Relaxed structures from a DFT study of Al(CH3CH(CH2)CH3)2(acac) adsorbed on Al/Cu-terminated η2-CuAl(001) (axes b < c < a)

They can include metastable forms and reference structures, such as a clean host or a free molecule. Learned potentials proposed many of the starting structures, and made any amorphous part.

A slab (Al73C13Cu66H25O2), relaxed in rev-vdW-DF2 with the first 96 atoms held:
179
Lattice="12.7364 0 0 -3.9308 11.6078 0 0 0 32.5" pbc="T T F"
Al 2.988 1.012 6
Al 9.356 1.012 6
Cu 0.957 2.48 6.026
Cu 7.325 2.48 6.026
Al 1.677 4.881 6
Al 8.045 4.881 6
Cu -0.354 6.35 6.026
Cu 6.015 6.35 6.026
Al 0.367 8.75 6
Al 6.735 8.75 6
Cu -1.664 10.219 6.026
Cu 4.704 10.219 6.026
Al 0.236 0.08 6.053
Al 6.604 0.08 6.053
Al -1.074 3.949 6.053
Al 5.294 3.949 6.053
Al -2.385 7.819 6.053
Al 3.984 7.819 6.053
Cu 3.058 3.192 7.314
Cu 9.426 3.192 7.314
Cu 1.748 7.061 7.314
Cu 8.116 7.061 7.314
Cu 0.438 10.931 7.314
Cu 6.806 10.931 7.314
Cu 5.284 1.789 7.399
Cu 11.652 1.789 7.399
Cu 3.973 5.659 7.399
Cu 10.341 5.659 7.399
Cu 2.663 9.528 7.399
Cu 9.031 9.528 7.399
Al 0.909 2.464 8.638
Al 7.277 2.464 8.638
Al -0.401 6.334 8.638
Al 5.967 6.334 8.638
Al -1.711 10.203 8.638
Al 4.657 10.203 8.638
Al 3.487 1.181 8.86
Al 9.855 1.181 8.86
Al 2.177 5.05 8.86
Al 8.545 5.05 8.86
Al 0.866 8.919 8.86
Al 7.235 8.919 8.86
Al 4.754 3.767 9.083
Al 11.123 3.767 9.083
Al 3.444 7.636 9.083
Al 9.812 7.636 9.083
Al 2.134 11.505 9.083
Al 8.502 11.505 9.083
Cu 1.69 0.572 10.321
Cu 8.059 0.572 10.321
Cu 0.38 4.442 10.321
Cu 6.748 4.442 10.321
Cu -0.93 8.311 10.321
Cu 5.438 8.311 10.321
Cu 2.605 3.039 10.406
Cu 8.974 3.039 10.406
Cu 1.295 6.908 10.406
Cu 7.663 6.908 10.406
Cu -0.015 10.777 10.406
Cu 6.353 10.777 10.406
Al 3.986 1.35 11.72
Al 10.354 1.35 11.72
Al 0.37 2.282 11.668
Al 6.738 2.282 11.668
Cu 4.707 3.75 11.694
Cu 11.075 3.75 11.694
Al 2.676 5.219 11.72
Al 9.044 5.219 11.72
Al -0.941 6.151 11.668
Al 5.427 6.151 11.668
Cu 3.397 7.62 11.694
Cu 9.765 7.62 11.694
Al 1.366 9.088 11.72
Al 7.734 9.088 11.72
Al -2.251 10.02 11.668
Al 4.117 10.02 11.668
Cu 2.086 11.489 11.694
Cu 8.455 11.489 11.694
Cu 1.75 0.593 12.982
Cu 8.119 0.593 12.982
Cu 0.44 4.462 12.982
Cu 6.808 4.462 12.982
Cu -0.87 8.331 12.982
Cu 5.498 8.331 12.982
Cu 2.666 3.059 13.067
Cu 9.034 3.059 13.067
Cu 1.355 6.928 13.067
Cu 7.723 6.928 13.067
Cu 0.045 10.798 13.067
Cu 6.413 10.798 13.067
Al 4.659 3.734 14.305
Al 11.028 3.734 14.305
Al 3.349 7.604 14.305
Al 9.717 7.604 14.305
Al 2.039 11.473 14.305
Al 8.407 11.473 14.305
Al 0.851 2.42 14.532
Al 7.221 2.444 14.548
Al 5.91 6.307 14.547
Al -1.773 10.174 14.544
Al 4.602 10.187 14.544
Al -0.452 6.341 14.568
Al 3.421 1.146 14.781
Al 9.803 1.167 14.753
Al 2.13 5.024 14.806
Al 8.502 5.035 14.755
Al 0.803 8.922 14.76
Al 7.17 8.899 14.769
Cu -0.046 4.316 16.047
Cu 5.427 1.837 16.071
Cu 11.792 1.886 16.083
Cu 4.137 5.707 16.079
Cu 10.528 5.666 16.114
Cu 2.813 9.603 16.061
Cu 9.188 9.559 16.074
Cu 1.206 0.41 16.171
Cu 7.587 0.423 16.166
Cu 6.291 4.265 16.165
Cu -1.396 8.122 16.191
Cu 4.968 8.15 16.168
Al 3.96 3.495 17.129
Al 2.642 7.379 17.08
Al 7.715 11.236 17.08
Al 9.057 7.351 17.163
Al 1.345 11.255 17.15
Cu 3.281 1.145 17.304
Cu 9.707 1.135 17.251
Al 7.765 2.616 17.302
Cu 8.423 4.956 17.251
Al 6.41 6.455 17.305
Cu 0.703 8.865 17.261
Cu 7.072 8.85 17.283
Al -1.299 10.337 17.316
Al 5.072 10.348 17.32
Al 1.22 2.607 17.366
Cu 2.023 5.007 17.368
Al 10.535 3.542 17.493
Al -0.009 6.46 17.494
H 10.174 7.275 19.075
O 11.279 3.72 19.244
C 1.226 5.101 19.325
O 0.001 5.94 19.286
H 11.518 1.089 19.513
C -0.271 3.018 19.545
C 0.922 3.703 19.633
H 8.899 6.315 19.883
H 1.762 3.131 20.044
C 9.905 6.749 20.027
H 2.46 6.763 19.965
H 8.851 9.361 19.965
C -0.485 1.653 20.113
H 0.456 1.085 20.16
H 3.149 5.16 20.32
Al -1.438 5.344 20.277
C 2.214 5.739 20.286
H -1.305 9.075 20.266
H 7.747 8.301 20.866
C 8.719 8.818 20.917
H 11.836 1.736 21.133
C 9.868 7.827 21.132
C -1.533 8.572 21.223
H 9.184 3.718 21.313
H 1.797 5.796 21.308
H -0.691 7.895 21.44
H 8.67 9.562 21.729
H -1.557 9.341 22.01
H 9.694 7.32 22.099
H -0.434 3.916 22.203
C -1.091 4.805 22.152
H 10.027 2.485 22.276
C 9.492 3.447 22.337
H -0.517 5.609 22.653
H 8.575 3.277 22.923
C 10.374 4.521 22.983
H 9.776 5.45 23.03
H 11.308 3.195 24.434
C 10.72 4.128 24.423
H -1.415 4.908 24.913
H 9.815 3.962 25.029

A slab (Al73C13Cu66H25O2), relaxed in rev-vdW-DF2 with the first 96 atoms held:
179
Lattice="12.7364 0 0 -3.9308 11.6078 0 0 0 32.5" pbc="T T F"
Al 2.988 1.012 6
Al 9.356 1.012 6
Cu 0.957 2.48 6.026
Cu 7.325 2.48 6.026
Al 1.677 4.881 6
Al 8.045 4.881 6
Cu -0.354 6.35 6.026
Cu 6.015 6.35 6.026
Al 0.367 8.75 6
Al 6.735 8.75 6
Cu -1.664 10.219 6.026
Cu 4.704 10.219 6.026
Al 0.236 0.08 6.053
Al 6.604 0.08 6.053
Al -1.074 3.949 6.053
Al 5.294 3.949 6.053
Al -2.385 7.819 6.053
Al 3.984 7.819 6.053
Cu 3.058 3.192 7.314
Cu 9.426 3.192 7.314
Cu 1.748 7.061 7.314
Cu 8.116 7.061 7.314
Cu 0.438 10.931 7.314
Cu 6.806 10.931 7.314
Cu 5.284 1.789 7.399
Cu 11.652 1.789 7.399
Cu 3.973 5.659 7.399
Cu 10.341 5.659 7.399
Cu 2.663 9.528 7.399
Cu 9.031 9.528 7.399
Al 0.909 2.464 8.638
Al 7.277 2.464 8.638
Al -0.401 6.334 8.638
Al 5.967 6.334 8.638
Al -1.711 10.203 8.638
Al 4.657 10.203 8.638
Al 3.487 1.181 8.86
Al 9.855 1.181 8.86
Al 2.177 5.05 8.86
Al 8.545 5.05 8.86
Al 0.866 8.919 8.86
Al 7.235 8.919 8.86
Al 4.754 3.767 9.083
Al 11.123 3.767 9.083
Al 3.444 7.636 9.083
Al 9.812 7.636 9.083
Al 2.134 11.505 9.083
Al 8.502 11.505 9.083
Cu 1.69 0.572 10.321
Cu 8.059 0.572 10.321
Cu 0.38 4.442 10.321
Cu 6.748 4.442 10.321
Cu -0.93 8.311 10.321
Cu 5.438 8.311 10.321
Cu 2.605 3.039 10.406
Cu 8.974 3.039 10.406
Cu 1.295 6.908 10.406
Cu 7.663 6.908 10.406
Cu -0.015 10.777 10.406
Cu 6.353 10.777 10.406
Al 3.986 1.35 11.72
Al 10.354 1.35 11.72
Al 0.37 2.282 11.668
Al 6.738 2.282 11.668
Cu 4.707 3.75 11.694
Cu 11.075 3.75 11.694
Al 2.676 5.219 11.72
Al 9.044 5.219 11.72
Al -0.941 6.151 11.668
Al 5.427 6.151 11.668
Cu 3.397 7.62 11.694
Cu 9.765 7.62 11.694
Al 1.366 9.088 11.72
Al 7.734 9.088 11.72
Al -2.251 10.02 11.668
Al 4.117 10.02 11.668
Cu 2.086 11.489 11.694
Cu 8.455 11.489 11.694
Cu 1.75 0.593 12.982
Cu 8.119 0.593 12.982
Cu 0.44 4.462 12.982
Cu 6.808 4.462 12.982
Cu -0.87 8.331 12.982
Cu 5.498 8.331 12.982
Cu 2.666 3.059 13.067
Cu 9.034 3.059 13.067
Cu 1.355 6.928 13.067
Cu 7.723 6.928 13.067
Cu 0.045 10.798 13.067
Cu 6.413 10.798 13.067
Al 4.659 3.734 14.305
Al 11.028 3.734 14.305
Al 3.349 7.604 14.305
Al 9.717 7.604 14.305
Al 2.039 11.473 14.305
Al 8.407 11.473 14.305
Al 7.211 2.449 14.541
Al 5.914 6.308 14.548
Al 4.598 10.182 14.545
Al 0.85 2.445 14.55
Al -0.432 6.295 14.577
Al -1.743 10.208 14.578
Al 0.841 8.905 14.734
Al 3.418 1.19 14.772
Al 9.794 1.159 14.758
Al 2.125 5.01 14.768
Al 8.502 5.035 14.774
Al 7.17 8.896 14.752
Cu -1.339 8.149 16.044
Cu 9.172 9.55 16.017
Cu 5.428 1.837 16.077
Cu 11.799 1.847 16.059
Cu 4.13 5.692 16.071
Cu 10.495 5.775 16.131
Cu 2.827 9.583 16.078
Cu 1.212 0.392 16.168
Cu 7.577 0.419 16.17
Cu -0.104 4.304 16.198
Cu 6.286 4.301 16.182
Cu 4.972 8.141 16.167
Al 3.968 3.478 17.148
Al 10.367 3.53 17.129
Al 2.616 7.338 17.071
Al 1.29 11.212 17.111
Al 7.743 11.245 17.122
Cu 0.702 8.846 17.232
Cu 3.287 1.063 17.294
Cu 9.691 1.13 17.263
Al 1.306 2.586 17.331
Al 7.72 2.642 17.281
Cu 1.999 4.98 17.278
Cu 8.417 5.074 17.286
Al 6.472 6.524 17.293
Cu 7.096 8.88 17.259
Al 5.078 10.342 17.311
Al -0.083 6.446 17.55
Al 9.268 7.546 17.523
Al -1.494 10.212 17.487
O 9.994 8.003 19.195
H 11.046 3.533 19.285
C -2.011 9.297 19.327
O -0.423 6.727 19.406
H 8.993 4.819 19.592
H 8.919 10.42 19.703
C 0.161 7.982 19.754
C -0.625 9.097 19.794
H 2.172 7.21 19.862
H 8.997 2.296 20.126
H -0.151 9.995 20.203
C -2.842 10.238 20.185
C 10.679 3.677 20.34
H -2.332 11.208 20.297
C 9.784 4.928 20.364
Al -2.062 6.702 20.369
C 1.488 7.861 20.431
H 10.52 1.505 20.604
H 1.959 8.845 20.559
C 9.909 2.414 20.731
H -0.14 4.625 20.843
H -0.203 2.881 21.178
C -0.792 3.812 21.195
H -3.036 9.823 21.188
H 9.226 4.919 21.322
H 1.36 7.397 21.425
H 9.605 2.478 21.789
H 8.218 7.189 21.869
H -1.063 4.016 22.245
C -1.752 7.359 22.221
H -1.626 8.456 22.273
H -0.776 6.948 22.549
C 8.537 7.506 22.877
H 8.555 8.609 22.883
H 9.836 5.841 23.25
C 9.913 6.946 23.249
H 7.761 7.183 23.588
C -2.444 7.374 24.67
H -2.359 8.472 24.73
H -1.473 6.949 24.966
H 9.541 7.054 25.409

A slab (Al73C13Cu66H25O2), relaxed in rev-vdW-DF2 with the first 96 atoms held:
179
Lattice="12.7364 0 0 -3.9308 11.6078 0 0 0 32.5" pbc="T T F"
Al 2.988 1.012 6
Al 9.356 1.012 6
Cu 0.957 2.48 6.026
Cu 7.325 2.48 6.026
Al 1.677 4.881 6
Al 8.045 4.881 6
Cu -0.354 6.35 6.026
Cu 6.015 6.35 6.026
Al 0.367 8.75 6
Al 6.735 8.75 6
Cu -1.664 10.219 6.026
Cu 4.704 10.219 6.026
Al 0.236 0.08 6.053
Al 6.604 0.08 6.053
Al -1.074 3.949 6.053
Al 5.294 3.949 6.053
Al -2.385 7.819 6.053
Al 3.984 7.819 6.053
Cu 3.058 3.192 7.314
Cu 9.426 3.192 7.314
Cu 1.748 7.061 7.314
Cu 8.116 7.061 7.314
Cu 0.438 10.931 7.314
Cu 6.806 10.931 7.314
Cu 5.284 1.789 7.399
Cu 11.652 1.789 7.399
Cu 3.973 5.659 7.399
Cu 10.341 5.659 7.399
Cu 2.663 9.528 7.399
Cu 9.031 9.528 7.399
Al 0.909 2.464 8.638
Al 7.277 2.464 8.638
Al -0.401 6.334 8.638
Al 5.967 6.334 8.638
Al -1.711 10.203 8.638
Al 4.657 10.203 8.638
Al 3.487 1.181 8.86
Al 9.855 1.181 8.86
Al 2.177 5.05 8.86
Al 8.545 5.05 8.86
Al 0.866 8.919 8.86
Al 7.235 8.919 8.86
Al 4.754 3.767 9.083
Al 11.123 3.767 9.083
Al 3.444 7.636 9.083
Al 9.812 7.636 9.083
Al 2.134 11.505 9.083
Al 8.502 11.505 9.083
Cu 1.69 0.572 10.321
Cu 8.059 0.572 10.321
Cu 0.38 4.442 10.321
Cu 6.748 4.442 10.321
Cu -0.93 8.311 10.321
Cu 5.438 8.311 10.321
Cu 2.605 3.039 10.406
Cu 8.974 3.039 10.406
Cu 1.295 6.908 10.406
Cu 7.663 6.908 10.406
Cu -0.015 10.777 10.406
Cu 6.353 10.777 10.406
Al 3.986 1.35 11.72
Al 10.354 1.35 11.72
Al 0.37 2.282 11.668
Al 6.738 2.282 11.668
Cu 4.707 3.75 11.694
Cu 11.075 3.75 11.694
Al 2.676 5.219 11.72
Al 9.044 5.219 11.72
Al -0.941 6.151 11.668
Al 5.427 6.151 11.668
Cu 3.397 7.62 11.694
Cu 9.765 7.62 11.694
Al 1.366 9.088 11.72
Al 7.734 9.088 11.72
Al -2.251 10.02 11.668
Al 4.117 10.02 11.668
Cu 2.086 11.489 11.694
Cu 8.455 11.489 11.694
Cu 1.75 0.593 12.982
Cu 8.119 0.593 12.982
Cu 0.44 4.462 12.982
Cu 6.808 4.462 12.982
Cu -0.87 8.331 12.982
Cu 5.498 8.331 12.982
Cu 2.666 3.059 13.067
Cu 9.034 3.059 13.067
Cu 1.355 6.928 13.067
Cu 7.723 6.928 13.067
Cu 0.045 10.798 13.067
Cu 6.413 10.798 13.067
Al 4.659 3.734 14.305
Al 11.028 3.734 14.305
Al 3.349 7.604 14.305
Al 9.717 7.604 14.305
Al 2.039 11.473 14.305
Al 8.407 11.473 14.305
Al 0.853 2.439 14.546
Al -0.456 6.318 14.544
Al 5.905 6.305 14.543
Al -1.768 10.183 14.547
Al 4.597 10.159 14.532
Al 7.226 2.47 14.566
Al 3.445 1.165 14.754
Al 9.808 1.154 14.807
Al 2.113 5.03 14.768
Al 8.482 5.053 14.758
Al 0.815 8.906 14.754
Al 7.168 8.885 14.781
Cu 7.632 0.447 16.048
Cu 5.47 1.8 16.114
Cu 11.816 1.838 16.078
Cu 4.131 5.69 16.074
Cu 10.493 5.734 16.06
Cu 2.804 9.627 16.087
Cu 9.175 9.576 16.071
Cu 1.234 0.397 16.164
Cu -0.089 4.282 16.167
Cu 6.285 4.255 16.185
Cu 4.954 8.15 16.172
Cu -1.401 8.162 16.166
Al 10.323 3.511 17.081
Al 2.658 7.368 17.08
Al 7.711 11.235 17.131
Al 4.003 3.485 17.172
Al 9.025 7.387 17.15
Cu 3.365 1.091 17.251
Al 1.353 2.588 17.304
Cu 2.016 4.982 17.282
Cu 8.383 4.996 17.26
Al 0.016 6.479 17.319
Al 6.382 6.469 17.313
Cu 0.718 8.875 17.251
Cu 7.03 8.884 17.305
Al -1.222 10.358 17.301
Cu 9.704 1.137 17.368
Al 4.973 10.348 17.363
Al 7.675 2.593 17.487
Al 1.543 11.284 17.495
H 5.186 3.476 19.038
C 8.901 1.225 19.319
O 7.681 2.071 19.279
O 2.272 11.468 19.256
H 2.498 8.839 19.529
C 3.454 10.765 19.563
C 4.655 11.436 19.63
H 3.863 2.548 19.819
H 3.923 5.602 19.939
H 10.143 2.88 19.966
C 4.88 2.95 19.979
H 5.492 10.859 20.039
H 4.182 8.823 20.148
C 3.242 9.395 20.123
H 10.818 1.272 20.329
Al 6.225 1.504 20.259
C 9.887 1.858 20.286
H 6.487 5.212 20.27
H 2.766 4.572 20.808
C 3.755 5.05 20.881
C 4.864 4.014 21.098
C 6.224 4.709 21.217
H 2.847 9.466 21.151
H 9.463 1.92 21.306
H 7.038 4 21.442
H 3.723 5.784 21.703
H 3.727 1.025 21.831
H 6.216 5.471 22.012
C 6.538 0.941 22.133
H 4.658 3.498 22.053
H 1.402 10.745 22.077
H 7.521 0.443 22.226
C 5.456 0.017 22.738
C 4.091 0.706 22.82
H 6.615 1.844 22.771
H 3.333 0.034 23.252
H 4.147 1.601 23.461
H 2.9 10.569 24.07
C 1.941 11.108 24.119
H 1.187 10.425 24.543
H 5.998 0.342 24.819

A slab (Al73C13Cu66H25O2), relaxed in rev-vdW-DF2 with the first 96 atoms held:
179
Lattice="12.7364 0 0 -3.9308 11.6078 0 0 0 32.5" pbc="T T F"
Al 2.988 1.012 6
Al 9.356 1.012 6
Cu 0.957 2.48 6.026
Cu 7.325 2.48 6.026
Al 1.677 4.881 6
Al 8.045 4.881 6
Cu -0.354 6.35 6.026
Cu 6.015 6.35 6.026
Al 0.367 8.75 6
Al 6.735 8.75 6
Cu -1.664 10.219 6.026
Cu 4.704 10.219 6.026
Al 0.236 0.08 6.053
Al 6.604 0.08 6.053
Al -1.074 3.949 6.053
Al 5.294 3.949 6.053
Al -2.385 7.819 6.053
Al 3.984 7.819 6.053
Cu 3.058 3.192 7.314
Cu 9.426 3.192 7.314
Cu 1.748 7.061 7.314
Cu 8.116 7.061 7.314
Cu 0.438 10.931 7.314
Cu 6.806 10.931 7.314
Cu 5.284 1.789 7.399
Cu 11.652 1.789 7.399
Cu 3.973 5.659 7.399
Cu 10.341 5.659 7.399
Cu 2.663 9.528 7.399
Cu 9.031 9.528 7.399
Al 0.909 2.464 8.638
Al 7.277 2.464 8.638
Al -0.401 6.334 8.638
Al 5.967 6.334 8.638
Al -1.711 10.203 8.638
Al 4.657 10.203 8.638
Al 3.487 1.181 8.86
Al 9.855 1.181 8.86
Al 2.177 5.05 8.86
Al 8.545 5.05 8.86
Al 0.866 8.919 8.86
Al 7.235 8.919 8.86
Al 4.754 3.767 9.083
Al 11.123 3.767 9.083
Al 3.444 7.636 9.083
Al 9.812 7.636 9.083
Al 2.134 11.505 9.083
Al 8.502 11.505 9.083
Cu 1.69 0.572 10.321
Cu 8.059 0.572 10.321
Cu 0.38 4.442 10.321
Cu 6.748 4.442 10.321
Cu -0.93 8.311 10.321
Cu 5.438 8.311 10.321
Cu 2.605 3.039 10.406
Cu 8.974 3.039 10.406
Cu 1.295 6.908 10.406
Cu 7.663 6.908 10.406
Cu -0.015 10.777 10.406
Cu 6.353 10.777 10.406
Al 3.986 1.35 11.72
Al 10.354 1.35 11.72
Al 0.37 2.282 11.668
Al 6.738 2.282 11.668
Cu 4.707 3.75 11.694
Cu 11.075 3.75 11.694
Al 2.676 5.219 11.72
Al 9.044 5.219 11.72
Al -0.941 6.151 11.668
Al 5.427 6.151 11.668
Cu 3.397 7.62 11.694
Cu 9.765 7.62 11.694
Al 1.366 9.088 11.72
Al 7.734 9.088 11.72
Al -2.251 10.02 11.668
Al 4.117 10.02 11.668
Cu 2.086 11.489 11.694
Cu 8.455 11.489 11.694
Cu 1.75 0.593 12.982
Cu 8.119 0.593 12.982
Cu 0.44 4.462 12.982
Cu 6.808 4.462 12.982
Cu -0.87 8.331 12.982
Cu 5.498 8.331 12.982
Cu 2.666 3.059 13.067
Cu 9.034 3.059 13.067
Cu 1.355 6.928 13.067
Cu 7.723 6.928 13.067
Cu 0.045 10.798 13.067
Cu 6.413 10.798 13.067
Al 4.659 3.734 14.305
Al 11.028 3.734 14.305
Al 3.349 7.604 14.305
Al 9.717 7.604 14.305
Al 2.039 11.473 14.305
Al 8.407 11.473 14.305
Al -0.453 6.309 14.543
Al -1.772 10.184 14.546
Al 0.853 2.444 14.553
Al 7.265 2.446 14.596
Al 5.921 6.348 14.579
Al 4.595 10.177 14.556
Al 8.525 5.049 14.713
Al 9.801 1.129 14.78
Al 3.421 1.161 14.75
Al 2.137 5.033 14.756
Al 0.804 8.903 14.765
Al 7.168 8.921 14.767
Cu 5.404 1.865 16.02
Cu 6.325 4.33 16.045
Cu 11.788 1.841 16.078
Cu 4.159 5.666 16.112
Cu 10.518 5.705 16.07
Cu 2.819 9.559 16.078
Cu 9.175 9.595 16.073
Cu 1.213 0.417 16.174
Cu 7.558 0.432 16.186
Cu -0.076 4.257 16.166
Cu -1.405 8.148 16.169
Cu 4.97 8.112 16.217
Al 10.292 3.486 17.13
Al 8.989 7.361 17.079
Al 1.367 11.249 17.114
Al 7.69 11.261 17.145
Cu 2.071 4.93 17.25
Cu 8.39 4.991 17.19
Al 2.683 7.342 17.158
Cu 3.347 1.133 17.255
Cu 9.609 1.163 17.306
Al 1.401 2.606 17.307
Al 0.05 6.449 17.291
Cu 0.706 8.851 17.276
Cu 7.057 8.868 17.274
Al -1.287 10.347 17.314
Al 5.046 10.347 17.329
Al 7.426 2.613 17.532
Al 4.231 3.526 17.494
Al 6.346 6.436 17.558
H 3.657 7.133 19.083
O 5.066 3.69 19.155
C 6.4 3.037 19.352
O 6.256 6.048 19.434
H 5.504 1.098 19.681
H 2.367 6.116 19.797
C 7.393 3.984 19.901
C 7.408 5.341 19.874
H 8.685 7.074 19.931
C 3.356 6.563 20.001
H 2.088 9.076 20.034
C 6.213 1.778 20.183
H 7.173 1.247 20.29
Al 4.796 5.197 20.262
H 4.687 9 20.299
H 8.269 3.506 20.352
C 8.415 6.206 20.556
H 9.327 5.641 20.791
H 1.091 7.906 20.925
H 2.827 3.289 20.994
C 2.018 8.499 20.973
C 3.247 7.599 21.142
H 5.819 1.993 21.189
C 4.517 8.45 21.243
H 5.415 7.841 21.428
H 7.995 6.611 21.493
H 1.925 9.216 21.805
H 3.686 2.166 22.069
C 3.025 3.049 22.054
H 3.13 7.051 22.095
H 4.436 9.191 22.053
C 4.989 4.678 22.162
H 5.742 3.88 22.3
H 2.066 2.755 22.509
H 5.382 5.542 22.735
C 3.661 4.223 22.808
H 2.944 5.065 22.759
C 3.845 3.866 24.286
H 4.542 3.018 24.391
H 2.892 3.58 24.759
H 4.265 4.714 24.848
